Computed values

compound; symmetry; system; theory; remark; defect formation energy [eV]
Zr₃Te₂S; R32, No. 155; neutral point defect Zrᵢ, 24-atom cell, μ_i = μ_i(pure element); DFT (PBEsol); doubtful: it includes the strain energy of another functional's geometry; 3.2
δ-MoN; P63mc; neutral Mo vacancy (site 1 of 2), 32-atom cell, Mo-rich; MACE-MPA-0 (machine-learned potential); -; 1.0